DFT results

According to r2SCAN on HSE06 geometries, chromium at the titanium position in rutile titanium dioxide (charge +1, spin 1/2, about C1 symmetry, nucleus: Ti with 6 O at 1.90 to 2.01 Å, 2.94 Å from the atom with the most spin) (remark: not checked against measurements) has a ⁴⁷Ti QCC of -24.4 MHz.